Simulation summary

When a surface Hf atom (bonded to 6 O, and to C of the adsorbate; 0.8 Å below the adsorbate-free surface's top heavy atom) beside reacted AlMe3 (split into C2H6Al (on Hf and O) and CH3 (on Hf)) on bare m-HfO₂(001) surface (coverage 0.95 per nm²) is calculated with PBEsol ΔSCF on r2SCAN+rVV10 geometries (remark: its lab check passed, but had no case like this; the surface is metastable, as it has a lower form; its calibration, in a metal, may not carry over; other products may be lower; less sure for a transition metal in a compound), the Hf 4f7/2 core ionization energy (relative to the vacuum level of the surface with no adsorbate, calibrated using one experimental peak) is 21.82 eV.
We ran HSE06 ΔSCF on r2SCAN+rVV10 geometries on a Hf atom (bonded to 4 Cl, and to O of the surface) of intact adsorbed HfCl4 on (101) surface of α-cristobalite SiO₂ bearing 2.4 trimethylsiloxy and 2.4 OH groups per square nanometer (coverage 0.61 per nm²) (remark: its lab check passed, but had no case like this; one of several forms of this termination; its calibration, in a metal, may not carry over; less sure for a transition metal in a compound) and found that its Hf 4f7/2 core ionization energy (relative to the vacuum level of the surface with no adsorbate, calibrated using one experimental peak) is 22.76 eV.